Task: estimate the LDA result for HfMg₄Sr in P6̄m2, hexagonal.
Answer: formation energy 0.18 eV/atom

Q: What does GGA-PBEsol give for HgMnRb₂F₆ in Fm3̄m, cubic?
A: The formation energy is -2.28 eV/atom.

Task: estimate the SevenNet-0 (machine-learned potential) result for TiO2(B) in C2/m.
Answer: formation energy -3.10 eV/atom
When TiO2 (phase not stated) is measured, the formation enthalpy is -224.6 kcal/mol.

Q: What does GGA-PBE give for Sn₃SSeTe in Imm2, orthorhombic?
A: The formation energy is -0.34 eV/atom.